Computed values

crystal & symmetry & case & method & work function [eV] \\
\hline
Y₄ThN₅ (001) surface & I4/m, no. 87 & - & r2SCAN meta-GGA & 1.61 \\
TaMo₇ (010) surface & Immm, no. 71 & - & r2SCAN meta-GGA & 4.53 \\
CaAu (150) surface & Cmcm, no. 63 & - & r²SCAN+rVV10 & 3.03 \\
RuBe₄ (150) surface & Cmcm, no. 63 & - & r2SCAN meta-GGA & 5.04 \\
Co₄Ir₅ (010) surface & Immm, no. 71 & - & r2SCAN meta-GGA & 4.74 \\
Ta₃Al (211) surface & Pm-3n, no. 223 & - & r2SCAN meta-GGA & 4.02 \\
Pd₃Ge₂ (130) surface & Cmcm, no. 63 & - & r²SCAN+rVV10 & 4.74 \\
Sc₆Zr₂N (10-1) surface & C2/c, no. 15 & - & r2SCAN meta-GGA & 3.45 \\
NbW₂B₄ (015) surface & Immm, no. 71 & - & r2SCAN meta-GGA & 4.55 \\
Hf₇N₈ (11-2) surface & P-1, no. 2 & - & r2SCAN meta-GGA & 2.17 \\
Nb2V3Si4 & P21/c & (100) surface & r2SCAN meta-GGA & 4.75 \\
Y₂Ni₄AlSi₃ (112) surface & P-4m2, no. 115 & spin-paired calculation & r2SCAN meta-GGA & 4.09 \\